DFT results

- MnSb2H4F16 [P-1]: r²SCAN+U+rVV10 magnetic moment on the manganese atom 4.27 μB
- Y2CoO5 [Pnma]: r²SCAN+U magnetic moment on the cobalt atom 2.35 μB
- Cu2MnBr6 [C2/c]: r²SCAN+U+rVV10 magnetic moment on the copper atom -0.42 μB, magnetic moment on the manganese atom 4.48 μB
- AgMg2GeSe4 [I-42m]: r²SCAN+rVV10 magnetic moment on the germanium atom 0.12 μB, magnetic moment on the selenium atom 0.08 μB
- C4H12CuN2O4 [P2_1/c]: r²SCAN+rVV10 magnetic moment on the copper atom 0.65 μB
- RbMnFe2Cl8 [C2/m]: r²SCAN+U+rVV10 magnetic moment on the manganese atom -4.41 μB, magnetic moment on the iron atom 3.69 μB
- Cr3PdP4 [Pm]: r2SCAN magnetic moment on the palladium atom 0.04 μB
- Sr2Ca6Mn7FeO24 [Amm2]: r²SCAN+U magnetic moment on the iron atom 3.39 μB